gas-phase dissociative ionization e⁻ + BMe2(NiPr2) → BMe(NiPr2)⁺ + CH3 + 2 e⁻ by r²SCAN-D4//ωB97X-D3(BJ) (remark: not checked against measurements) → thermochemical threshold at 0 K 9.14 eV
bare Ru(0001) surface, Ti atom (bonded to 4 I, and to Ru of the surface) of intact adsorbed TiI4, surface coverage 0.99 nm⁻² by r²SCAN+rVV10 (remark: partly dissociated, with a bond stretched by over 18%; at best metastable, as a reacted form is lower) → shortest Ti-I bond distance 2.80 angstrom, largest bond length d(Ti–I) 3.12 angstrom, interatomic distance of the Ti-Ru bond (adsorbate to substrate) 2.15 angstrom, vertical distance above the highest heavy atom of the adsorbate-free surface 2.1 angstrom
the reaction Al(C2H5)2F* → Al(C2H5)F* + C2H5* on Al/Ru-terminated RuAl(110) by harmonic transition-state theory on RPBE//rev-vdW-DF2 → log10(k_1/s⁻¹), forward step, T = 200 °C 12.6, log10(k_1/s⁻¹), forward step, T = 300 °C 12.7, log10(k_1/s⁻¹), forward step, T = 400 °C 12.7, log10 of the backward rate constant in site⁻¹ s⁻¹ at 300 °C and unit coverages 10.2, log10 of the reaction probability per gas-surface collision at 300 °C -1.0
gas-phase proton-transfer ligand exchange between WOF4 and HN(CH3)2 forming WO(N(CH3)2)F3 + HF by CCSD(T)//ωB97X-D3(BJ) (remark: the same calculation in ωB97M-V missed its lab check on activation energies; the saddle lies below the separated products; its basis overbinds saddles with such heavy atoms, so the barrier is probably too low) → activation enthalpy ΔH‡ at 298 K for the singlet pathway from isolated reactants 11.8 kJ/mol
beta-Si3N4 in P63/m, vanadium substituting for silicon, charge -1, spin 1, about Cs symmetry, nucleus: Si with 4 N at 1.68 to 1.74 Å, 3.07 Å from the atom with the most spin by r²SCAN on HSE06 geometries (remark: the isotropic part lacks core polarization) → ²⁹Si isotropic hf coupling (A_xx + A_yy + A_zz)/3 -8.71 MHz, axial spin-dipolar term b of the ²⁹Si A-tensor (A∥ = a_iso + 2b) -0.76 MHz
Ga dangling bond back-bonded to three As atoms near the Al2O3/In0.5Ga0.5As(110) interface, 0.8 Å into the In0.5Ga0.5As from interface 2, the lower (110) face of In0.5Ga0.5As against Al2O3, total charge 0, reaction: Ga-H → bare Ga + H in a nearby bond by HISS (remark: one path at one site in one model; the bonds that change differ from those named; the products have a lower arrangement; not checked against measurements) → energy of the transition state relative to the final state 0.51 eV, energy change of the reaction (products minus reactants) 1.17 eV
cleavage of TaCl5* into TaCl4* + Cl* on an Al3Ta(110) slab terminated by Al and pre-covered by 5.0 C2H5 per nm², 1.4 nm² surface supercell by RPBE//rev-vdW-DF2 (remark: the layer rearranges into a higher form than its reference, and a lower one may exist; no saddle was found on the path) → energy of the highest point on the proposed path relative to the gas-phase reactant 1.42 eV
the first transition state in the aqueous cleavage of the Si-O bond of Si(OSiH3)3-OSiH3 (a cluster model of SiO2) by H2PO4⁻, 3 further explicit waters, etchant at 1 mol/L, associative path; at this point: Si-O forms by ωB97M-V/SMD//B3LYP-D4 → Si-O Wiberg bond order (bond to the leaving group) 0.61, net atomic charge of the silicon centre from intrinsic atomic orbitals 1.88 e, IAO charge on the leaving O -1.00 e, WBI of the forming Si–O bond 0.21
amorphous indium gallium zinc oxide with an atomic ratio of In:Ga:Zn = 2:3:1, In atom (bonded to 5 O; 3.08 Å from the defect) at an O vacancy holding one H (charge -1; as H on metal; the missing O was bonded to 2 In and 2 Ga; nearest metals Ga at 1.8 Å, In at 2.4 Å, Ga at 2.5 Å, In at 3.1 Å and In at 3.3 Å) by HSE06 on r²SCAN geometries (remark: such values missed their lab check, which had only other elements; a learned potential made the glass; it may ionize in a larger cell; metals trap two of the electrons, and in HSE06 such forms are almost never as stable as charge +1) → ¹¹⁵In quadrupolar coupling constant C_Q 344 MHz
aqueous etching of the Hf-O bond in a Hf(OH)3-OY(OH)2(H2O) cluster modelling doped or mixed HfO2 by HF assisted by H3O⁺, explicit solvation by 3 extra waters, 1 molar etchant in preassociated form, bond from metal to entering group formed first by r²SCAN-D4/SMD//B3LYP-D4 (remark: this method missed its lab check; the change with temperature is unreliable; the metal has fewer neighbors than in many solids, so may react far more easily than its film; the metal may hold too few waters; ωB97M-V's barriers on metals are below measured ones; forms with a further bridge, which can be much lower, were left out) → log10(k_Eyring/s⁻¹) per bond at 80 °C with 1 mol/L pre-associated etchant 6.3
tetragonal (P42/nmc) ZrO2 with Si on 6.25% of the cation sites and Ce on 6.25% of the cation sites, stress-free, one quasi-random Zr28Si2Ce2O64 cell by HSE06 on r²SCAN+rVV10 geometries (remark: the same calculation in r2SCAN+rVV10 missed its lab check) → energy above the polar orthorhombic phase (Pca2_1) -94.0 meV per formula unit
a-GaZnO (Ga:Zn = 1:2), O atom (neighbours Zn at 1.93 Å (which has 4 O), Zn at 1.95 Å (4 O), Zn at 2.00 Å (4 O), Zn at 2.13 Å (4 O)), defect-free quenched configuration #1, spectral broadening 1 eV, measured ZnO peak used as the energy calibration standard by r²SCAN with a full core hole (remark: not checked against measurements; a learned potential made the glass) → σ_peak (O K-edge absorption, 1st of 3 peaks) 1.08 Mb, σ_abs at O K-edge peak 2 of 3 0.90 Mb, O K-edge XANES peak cross-section (peak 3 of 3) 0.47 Mb
Co(CO)4 adsorbed on Al/Co-terminated CoAl(110) precovered with 4.4 H per nm², 0.91 nm² cell by rev-vdW-DF2 (remark: it may split as it lands) → shortest Co_ads–Co_surf distance 2.48 angstrom, minimum bond length from adsorbed-species cobalt to surface aluminum 2.63 angstrom, minimum bond length from adsorbed-species carbon to surface cobalt 1.82 angstrom, longest Co-C bond length in the adsorbate 2.01 angstrom, longest C-O bond length in the adsorbate 1.18 angstrom
reaction NiCp(NO)* → Ni(NO)* + (Cp)* on Ni/Si-terminated NiSi(010) (axes b < a < c) by optB88-vdW//rev-vdW-DF2 (remark: this method puts whole depositions too far uphill) → ΔE of reaction with adsorbates at infinite separation -0.34 eV
interstitial oxygen near the 4H-SiC(1-100)/SiO2 interface, 5.5 Å into 4H-SiC from interface 2, bonded to 1 C + 1 Si at charge 0 and to 4 Si at charge -2 by HSE06 hybrid DFT (remark: one site in one model; a metastable level; its depth differs with its charge; this method missed its lab check; includes rebonding) → configuration coordinate displacement ΔQ for the -1/-2 transition 10.1 amu^½ Å
OH-terminated α-cristobalite SiO2(101) with 4.9 single Si-OH groups per nm², band of the antisymmetric C-H stretch of CH3 bonded to Si (6 modes per cell) at the reacting site before the step O-SiMe3* + SiH2Cl2 → O-SiH2Cl* + SiMe3Cl (earlier: SiMe3(NMe2) binds at O-H and loses NMe2 as HNMe2), 1.6 nm² supercell by rev-vdW-DF2 (remark: not checked against measurements) → integrated IR absorption intensity per cell, polarised along the surface normal 14 km/mol
adsorbed NO on Mo(110) with preadsorbed (CH3)3CN at 2.9 per nm², 1.75 nm² surface supercell by rev-vdW-DF2 → net Bader charge of the adsorbate -1.44 e, change in work function due to adsorption 0.07 eV, highest harmonic vibrational frequency of the adsorbate 663 cm^-1
the reaction Rh(CH2CHCH2)(CO)2* → Rh(CH2CHCH)(CO)2* + H* on Si-terminated MnP-type RhSi(011) (axes b < a < c) precovered with 3.8 CH2CHCH2 per nm², 1.58 nm² cell by RPBE//rev-vdW-DF2 (remark: the layer has a lower arrangement that the search missed; the barrier may be far too high, as the path may not begin at the reactant's lowest pose; the barrier may be too low, as DFT didn't follow the whole path) → E_TS(covered) − E_TS(clean), both relative to the gas phase 1.90 eV
Ni(PF3) adsorbate on delta-Ni2Si(100) indexed with b < a < c, Ni termination, precovered with SiCl at 8.6 nm⁻², 1.05 nm² surface supercell by optB88-vdW//rev-vdW-DF2 (remark: the same calculation in rev-vdW-DF2 missed its lab check on clean surfaces; the layer rearranges into a higher form than its reference, and a lower one may exist; the layer has a lower arrangement that the search missed) → E_form using solid Ni and HF, PH3 and H2 gases as references -1.72 eV, adsorption energy difference from the bare surface (positive if weaker) 1.42 eV
isolated Mn adatom on monolayer WSe2 under 1.5% biaxial tensile strain by rev-vdW-DF2 (remark: the same calculation in r2SCAN+rVV10 missed its lab check on metal adatoms; a closer site of lower spin may have been missed) → adsorption energy referenced to the isolated gas-phase atom (negative if bound) -0.478 eV
Mg-substituted GaAlAs2 (P-4m2, 12.5% of the Ga sublattice, dopant concentration 1.4×10²¹ cm⁻³), ordered alloy, periodically repeated neutral dopants, lattice constants fixed at the undoped r2SCAN values, no SOC by HSE06 on r²SCAN geometries (remark: this method missed its lab check) → Burstein–Moss shift of the undoped host at the same hole concentration in the rigid-band approximation 0.389 eV, rigid-band optical mass of the undoped host at the same hole density 0.494 m0, unscreened Drude plasma frequency of the pure host with equivalent rigid-band hole doping 1.95 eV
hexagonal La2O3 in P-3m1, Si on La's site, net spin 1 μB at charge 0 and 0 μB at charge -1, in a metastable form at charge 0 by DD-r²SCAN (remark: one charge is never the lowest (negative U); such values missed their lab check) → ΔE_rel at q = 0, initial geometry q = -1 1.41 eV, S_HR in charge state 0, from the geometry of charge state -1 39, effective phonon energy at charge 0, 0/-1 configuration coordinate 32 meV, ΔE_rel at q = -1, initial geometry q = 0 1.36 eV, S_HR in charge state -1, from the geometry of charge state 0 36, effective phonon energy at charge -1, 0/-1 configuration coordinate 33 meV
bare monoclinic HfO2(001), ordered monolayer of the carboxylic acid C12H24O3 (R-COOH → RCOO* + H*, R = 11-hydroxyundecyl, H* on a surface anion) by optB88-vdW on rev-vdW-DF2 geometries (remark: this kind of calculation missed its lab check; at one density or more, includes a rearrangement of the surface) → most favorable packing density by energy per molecule (2.53 or 3.79) 2.53 molecules/nm²
rock salt Zn0.67Mg0.33O with S on 8.33% of the anion sites, no applied stress, one SQS realization with cell contents Zn32Mg16O44S4 by r²SCAN+rVV10 (remark: not checked against measurements) → lattice parameter a 4.321 angstrom
chd adsorbed on Ir(111) precovered with 1.9 (Cp) per nm², 1.61 nm² cell, chd: 1,3-cyclohexadiene by r²SCAN+rVV10//rev-vdW-DF2 (remark: the same calculation in rev-vdW-DF2 missed its lab check on clean surfaces; the layer has a lower arrangement that the search missed) → surface binding energy of the adsorbate, E_b (negative if bound) -2.56 eV
cubic ZrC in Fm-3m, vacancy-assisted sodium migration, replacing zirconium, with a zirconium-site vacancy as its partner by optB86b-vdW on r²SCAN geometries (remark: not checked against measurements; activation energies built on it missed their lab check) → activation energy for migration in three dimensions 5.61 eV, E_saddle,max (solute hops) − E_min (solute–vacancy pair) 4.94 eV
cubic Sc2O3 in Ia-3, P migration by the interstitial mechanism, path: the lowest for long-range travel, charge -1 by HSE06 hybrid DFT (remark: not checked against measurements) → E_m 1.22 eV
a-InZnO (In:Zn = 1:3), Zn atom (bonded to 5 O; 3.39 Å from the defect) at an O vacancy holding one H (charge +1; as H on metal; the missing O was bonded to 1 In and 3 Zn; nearest metals Zn at 1.8 Å, In at 2.1 Å, Zn at 2.5 Å, Zn at 2.6 Å and Zn at 2.9 Å) by r2SCAN meta-GGA (remark: not checked against measurements; a learned potential made the glass; without the cell's charged background, about 0.2 eV higher per unit of positive charge; with the core hole its sign may differ) → Zn 1s binding energy shift without final-state effects, relative to the Zn average in the defect-free film 0.31 eV, initial-state Zn 1s core-level shift (CLS) from the same atom's binding energy in the pristine structure -0.04 eV
t-Hf0.5Zr0.5O2 (101) slab in vacuum (P42/nmc, 6 cation layers), indices on the 3.6×3.6×5.2 Å cell, Hf/Zr in alternate planes, no passivation, 2 Ga_Hf and 1 V_O per 45 Å² supercell, dopants in the top cation layer by LDA on r²SCAN+rVV10 geometries (remark: the same calculation in r2SCAN+rVV10 missed its lab check; the doped film is only metastable; the doped film is only metastable with the dopants in the middle) → Ga segregation energy relative to the film center, negative when favorable -0.474 eV per Ga
hydroxylated anatase TiO2(001), with 4.7 terminal OH per nm², Si atom (in Cl5Si2; bonded to 3 Cl and Si) of the adsorbed product of the step O-H* + Si2Cl6 → O-Si(SiCl3)Cl2* + HCl (SiCl3 = trichlorosilyl), coverage 0.78 per nm² by HSE06 ΔSCF on r²SCAN+rVV10 geometries (remark: its lab check passed, but had no case like this; the real surface's full reconstruction is left out; the product may have lower forms) → Si 2p3/2 binding energy (referenced to the vacuum level of the adsorbate-free surface, calibrated to one measured line) 108.22 eV
initially clean Al(111) with 10.9 Cl atoms added per nm², recoil ejection of Cl from the surface, 0.83 nm² slab at 0 K, outermost Cl launched along the outward normal, 1 bond to substrate Al by r2SCAN meta-GGA → length of the Cl-Al bond anchoring it to the surface prior to recoil 2.08 angstrom, atoms-in-molecules (AIM) charge on the kicked Cl before the impulse -0.78 e, mean partial charge from Bader analysis on the aluminum attached to it before momentum transfer 2.37 e
amorphous Y2Si2O7, over 5 cells of 110 atoms by r²SCAN+rVV10 (remark: a learned potential made the glass) → density 4.00 g/cm³